| compound | symmetry | case | theory | remark | result |
|---|---|---|---|---|---|
| AuTlS$_{2}$ | P4/mbm, No. 127 | substitutional Si impurity at the Tl site, 1-in-8 replacement | SCAN+rVV10 | doubtful: it includes the strain energy of another functional's geometry | energy of substitution 3.27 eV |
| pyrite-type sodium hyperoxide (110) surface | - | 7.7 Å slab | r2SCAN meta-GGA | - | valence band maximum below the vacuum level 4.07 eV |
| MnFeB$_{2}$ (010) surface | Amm2, No. 38 | 8.7 Å slab | DFT-LDA | - | magnetic moment per atom 1.01 μB/atom |
| Sc$_{3}$Ru$_{3}$Ge$_{2}$Si | P-62m, No. 189 | - | HSE06 hybrid DFT | - | N(E) within ~0.4 eV of E$_{F}$ 0.169 states/eV per atom |
| Ti$_{2}$GeO$_{6}$ (010) surface | C2/c, No. 15 | 12.3 Å slab | GGA-PBEsol | - | mean nearest-neighbor separation 1.731 Å; distance between the top and bottom atomic planes of the slab 11.03 Å; minimum interatomic distance 1.631 Å |
| ZnIn$_{2}$Se$_{3}$S | Cm, No. 8 | - | GGA-PBEsol | doubtful | average ε$_{∞}$ 7.874; long-wavelength index of refraction (isotropic average) 2.806 |
| ordered W$_{0.75}$Mo$_{0.25}$ (100) surface | P4/nmm, No. 129 | 9.4 Å slab | BEEF-vdW | doubtful: it includes the strain energy of another functional's geometry | surface energy γ 3.97 J/m^2 |
| Sc$_{3}$As$_{2}$S (10-10) surface | P-3m1, No. 164 | 9.8 Å slab | HSE06 hybrid DFT | doubtful: it includes the strain energy of another functional's geometry | surface energy γ 1.94 J/m^2 |